Formula; Space group; Method; Result
La2Co3Ni; R-3m, #166; r2SCAN; "La 5d electron count per atom (filled states) 2.6; centroid of the occupied La 5d PDOS (EF = 0) -2.71 eV; La 4f electron count per atom (filled states) 0.3; centroid of the occupied La 4f PDOS (EF = 0) -1.87 eV; Co 3d electron count per atom (filled states) 7.8; centroid of the occupied Co 3d PDOS (EF = 0) -2.41 eV"
Ba2Ca3Au4; P2_1/c, #14; r2SCAN; "minimum Au–Au interatomic distance 2.98 Å; Ca–Au nearest-neighbor distance 3.07 Å; Ba–Au nearest-neighbor distance 3.36 Å"
Ba2Sr9Ca; P4/mmm, #123; r2SCAN; "Ba 5p electron count per atom (filled states) 6.0; centroid of the occupied Ba 5p PDOS (EF = 0) -14.76 eV"
AgGaSiO4; I-4, #82; r2SCAN; "C11 128 GPa; C12 59.6 GPa; C13 74.6 GPa; C33 108 GPa; C44 31.5 GPa; C66 31.2 GPa"